Computed values

* RuTi(111) surface in Pm3̄m, 15.9 Å slab, relaxed (1×1) cell, cleaved between planes 0.89 Å apart, Ti- and Ru-terminated faces, Ru atom 1.56 Å below the topmost atom of the Ru-terminated face: DFT-r2SCAN (remark: r2SCAN probably overstates the clean faces' magnetism) outward relaxation relative to the bulk-terminated position -0.03 Å, in-plane displacement from the bulk position 0.00 Å, Bader charge -1.08 e, d_min(Ru-Ti) 2.608 Å, on-site magnetic moment m 0.10 Bohr magnetons